[OFR2] GeSi3C (Cm, #8), neutral Ge vacancy (next to 3 C and 1 Si), 40-atom simulation cell, with respect to the elemental phases (remark: doubtful: it includes the strain energy of another functional's geometry): formation enthalpy = 3.30 eV
[r2SCAN+rVV10] Sc4AsSe4 (I4/m, #87), (110)-oriented surface, thickness t = 12.0 Å: DOS within ~0.2 eV of E_F = 0.314 states/eV per atom
[PBEsol] HfRh3Ge2 (P63/mmc), Nb substituting for Hf, 1 in 6: DOS within ~0.4 eV of E_F = 0.365 states/eV per atom
[PBEsol] ordered Zr0.5Ti0.5N (I4_1/amd, #141): volume per atom = 10.6 Å^3/atom